Calculated properties

[r2SCAN+rVV10 on rev-vdW-DF2 geometries] clean monoclinic ZrO2(-111), ordered monolayer of the alcohol C18H38O (R-OH → RO* + H*, R = octadecyl, H* on a surface anion), coverage 4.51 molecules nm⁻², 2 per surface cell (remark: not checked against measurements; protons moved, so the layer isn't quite the equation's product): per-molecule reaction energy ΔE_r (from the uncoated surface and gaseous reactant, ΔE_r < 0 favorable) = -2.88 eV
[transition-state theory on r2SCAN+rVV10] H-covered Ge(111), reaction BCl3(g) + H* → BCl2* + HCl(g) (exchange with a surface group; the two bonds swap partners) at a surface Ge atom, 1.25 nm² cell (remark: not checked against measurements): log10 of the reaction rate per free site in s⁻¹ from the gas at 1 Torr and 300 °C = -8.0, log10 of the reaction rate per free site in s⁻¹ from the gas at 1 Torr and 400 °C = -6.5, log10 of the reaction rate per free site in s⁻¹ from the gas at 1 Torr and 500 °C = -5.3, log10 k_ads→TS (k in s⁻¹) at 300 °C = 1.4, log10 k_ads→TS (k in s⁻¹) at 400 °C = 3.1, log10 k_ads→TS (k in s⁻¹) at 500 °C = 4.4
[transition-state theory on RPBE//r2SCAN+rVV10] otherwise Br-passivated Si(001)-2×1 surface, reaction Ge2H6(g) → GeH3* + GeH3* (dissociative adsorption) at the two atoms of one dimer (bare Si and bare Si), surface supercell of 2.36 nm² (remark: r2SCAN+rVV10 missed its lab check on barriers; a lower path may exist): log10 of the reaction rate per free site in s⁻¹ from the gas at 1 Torr and 400 °C = -8.3, log10 of the reaction rate per free site in s⁻¹ from the gas at 1 Torr and 600 °C = -6.1, log10 of the reaction rate per free site in s⁻¹ from the gas at 1 Torr and 800 °C = -4.6, log10 of the reaction rate per free site in s⁻¹ from the gas at 1 Torr and 1000 °C = -3.6
[DFT-r2SCAN] amorphous In-Ga-Zn-O (In:Ga:Zn = 2:1:1), O atom (bonded to 3 In and 1 Ga; 2.57 Å from the defect) at an O vacancy holding two H (charge +2; as one H on metal and a hydroxyl; the missing O was bonded to 4 In; nearest metals In at 2.0 Å, In at 2.3 Å, In at 2.4 Å, In at 2.7 Å and In at 3.6 Å) (remark: such values missed their lab check; a learned potential made the glass): nuclear quadrupole coupling constant C_Q of ¹⁷O = -2.34 MHz, η (EFG) = 0.56
[HSE06 (partly with r2SCAN force constants) + T-matrix] InP, H atom occupying a P lattice site (H_P), q = +2, H displaced from the lattice site after relaxation (remark: not checked against measurements; the defect's scattering is probably a little low; a weak resonance can come from the cell's size): resonance frequency for phonon scattering = 1.2 THz
[RPBE on r2SCAN geometries] NiAl (space group Pm-3m), Co on Al's site, rich limits set by the pure elements or spontaneous vacancies, ignoring other compounds (remark: not checked against measurements): solution energy of Co under Ni-rich conditions, relative to bulk Co = 0.41 eV, solution energy of Co under Al-rich conditions, relative to bulk Co = 1.45 eV
[rev-vdW-DF2] O in-diffusion saddle point at the (111)-oriented Ir surface, 5.2 at./nm² of adsorbed O (3 per simulation cell), path linking the weakest-bound atom's most stable surface and subsurface (to 2.15 Å depth) sites, others as surface spectators: maximum host-atom displacement induced by all O atoms in the cell = 0.84 angstrom, host-lattice strain energy per cell due to all O atoms = 2.77 eV
[a collision-limit estimate on CCSD(T)//PBE0-D3(BJ)] gas-phase reaction TiCpF3 → TiCpF2 + F (remark: not checked against measurements): log10 k_∞ (s⁻¹), upper bound, 200 °C = -38.4, log10 k_∞ (s⁻¹), upper bound, 300 °C = -28.5, log10 k_∞ (s⁻¹), upper bound, 400 °C = -21.5
[optB88-vdW//rev-vdW-DF2] the reaction MoOCl4* → MoOCl3* + Cl* on Mo(110) precovered with 6.2 O per nm², 1.12 nm² cell (remark: the same calculation in rev-vdW-DF2 missed its lab check on clean surfaces' barriers; no saddle, as the path falls straight to the products): highest energy on the proposed pathway, relative to the vapour-phase reactant = -4.74 eV
[HSE06 on r2SCAN geometries] amorphous In-Ga-Zn-O (In:Ga:Zn = 1:1:4), O atom (bonded to 1 In, 1 Ga and 1 Zn; 1.59 Å from the defect) at interstitial H (charge +1; as a hydroxyl; nearest metals Zn at 2.5 Å, In at 2.6 Å, Ga at 2.7 Å, In at 2.8 Å and Zn at 2.9 Å) (remark: such values missed their lab check; a learned potential made the glass): nuclear quadrupole coupling constant C_Q of ¹⁷O = -3.59 MHz
[RPBE//rev-vdW-DF2] loss of one H atom from adsorbed CH2CH2OH to the Ni(111) surface, leaving CH2CHOH* and H*: intrinsic activation energy of the surface step, from the adsorbed reactant = 0.65 eV
[DFT-HSE06] near-interface oxygen vacancy in a-Al2O3/a-InGaZnO4, layer: amorphous Al2O3, distance from interface 2: 5.1 Å, bonded atoms: 3 Al (remark: one site in one model; one charge is only metastable; includes a wider rearrangement of the stack; not converged with the cell's size; a lower structure may be missing; this method missed its lab check; includes rebonding): optical (vertical) transition level ε_opt(+1→+2) with respect to the valence band maximum of amorphous InGaZnO4 = 1.10 eV, reorganization energy in the final charge state, q = +1 → +2 = 3.78 eV, offset ΔQ of the potential energy minima in the configuration coordinate diagram, +2/+1 = 18.9 amu^½ Å
[r2SCAN-D4//ωB97X-D3(BJ)] bimolecular oxidative-addition reaction between Co(CO)2(NO)(g) and CH3OH(g) producing CoH(CH3O)(CO)2(NO)(g) (remark: the same calculation in ωB97M-V missed its lab check on activation energies; spin-contaminated): ΔH‡ (298 K, singlet path, vs. separated reactants) = 85.9 kJ/mol
[rev-vdW-DF2] interstitial C at the coincidence interface of tetragonal MoSi2(110) with two sheets of graphene, one solute atom per 0.71 nm², matched at 4:13 surface cells, rotated by 13.9°, graphene strained by 2.1% and 1.8% (remark: the same calculation in r2SCAN missed its lab check; an idealized interface, with no sites tried inside the graphene): ΔW_sep per solute atom (Rice-Wang), solute on the MoSi2 fracture surface, negative for embrittlement = -0.20 eV
[r2SCAN on r2SCAN+rVV10 geometries] Sr in place of Hf paired with a vacancy of O at the 180° domain wall on (010) in polar orthorhombic (Pca21) HfO2, with the tetragonal pattern kept and the polar layers in register, charge 0, defect at (0, 0, 0) and (0.25, -0.25, 0.25) of the non-polar parent's cell, 3-fold O site, one defect per 53 Å² of wall, wall moving with oxygen staying in its cation tetrahedron (remark: not checked against measurements; the defect partly reverses its neighbours; the defect changes its form as the wall passes; a layer can be half reversed, so the wall's places are only nominal; an upper bound): ΔE‡ of the domain-wall step through the defect, easier direction = 0.053 eV, activation energy of the single wall step that crosses the defect, taken in the harder direction = 1.768 eV, largest overall uphill energy for the domain wall to get past the defect, easier of the two directions = 0.935 eV, maximum cumulative energy rise as the domain wall passes the defect, harder direction = 1.915 eV
[LC-ωPBE-D3(BJ)/SMD//B3LYP-D4 with no outer waters] aqueous conversion of [Zn(C2O4)(OH)(H2O)2]⁻ (distorted trigonal bipyramidal, singlet, ligand bound by 2 carboxyl O) to [Zn(C2O4)(OH)(H2O)]⁻ (tetrahedral, singlet, ligand bound by 2 carboxyl O), balanced by liquid water; ligand, in any protonation state: oxalate (remark: not checked against measurements): ΔG° at 25 °C = -8.2 kJ/mol
[DFT (LDA)] orthorhombic antipolar HfO2 (space group No. 61, Pbca) containing magnesium on 3.12% of its cation sites and charge-balancing oxygen vacancies on 1.56% of its O sites, +1% biaxial strain relative to the polar phase's (001) plane, lowest-energy orientation for this phase, one Hf31MgO63 SQS cell (remark: not checked against measurements): shortest axis of the pseudocubic unit cell = 4.917 angstrom, intermediate pseudocubic lattice parameter = 5.025 angstrom, longest pseudocubic lattice constant = 5.226 angstrom
[rev-vdW-DF2] reaction Rh(CH2CHCHCH2)(Cp)* + O* → Rh(CH2CHCHCH2)* + cyclo[CH(O)CHCHCHCH]* on Rh(111) (remark: this method puts whole depositions too far uphill): ΔE_rxn (species adsorbed separately) = 0.40 eV
[DFT-r2SCAN] BAs (space group F-43m), extrinsic stacking fault on (111), periodic images 53 Å apart (remark: not checked against measurements; a shift away from the gap comes only from the repetition): computed bandgap narrowing = 0.005 eV, valence-band offset relative to the perfect crystal (positive when the edge is higher) = 0.037 eV, conduction band minimum relative to that of the pristine bulk = 0.032 eV
[PBE0-D3(BJ)//ωB97X-D3(BJ)] gas-phase dissociative ionization e⁻ + AlMe2Ph → AlMePh + CH3⁺ + 2 e⁻ (remark: not checked against measurements): thermodynamic threshold (T = 0 K) = 13.42 eV
[r2SCAN ΔSCF on r2SCAN+rVV10 geometries] β-Si3N4(0001) with 6.0 NH2 and 6.0 NH per nm², C atom (in C5H15N2Si; bonded to 3 H and Si) of the adsorbed product of the step N-H* + SiMe2(NMe2)2 → N-SiMe(NMe2)2* + CH4, coverage 0.67 per nm² (remark: its lab check passed, but had no case like this; the product may have lower forms): BE(C 1s) relative to E_vac of the surface prior to adsorption (single-line experimental calibration) = 288.23 eV
[ωB97M-V//ωB97X-D3(BJ)] gaseous SiMe3(O2CH), name: (formato)trimethylsilane (remark: the ion is at best metastable): carbon 2p content of the orbital containing the added electron in the relaxed negative ion = 52 %, oxygen 2p content of the orbital containing the added electron in the relaxed negative ion = 31 %, carbon 2s content of the orbital containing the added electron in the relaxed negative ion = 7 %, hydrogen 1s content of the orbital containing the added electron in the relaxed negative ion = 4 %, r_rms of the extra electron's orbital in the relaxed anion = 1.6 angstrom
[r2SCAN-D4//ωB97X-D3(BJ)] electron-impact cracking of Rh(O)H gas to RhO⁺ + H + 2e⁻ (remark: not checked against measurements): thermodynamic threshold (T = 0 K) = 11.54 eV
[ωB97X-D3(BJ)] gas-phase ligand exchange MoH2Cp2 + Al(C2H5)3 → MoH(C2H5)Cp2 + AlH(C2H5)2: entropy of reaction at 298 K and 1 bar = -6.3 J/(mol K), change in zero-point energy on reaction = 1.7 kJ/mol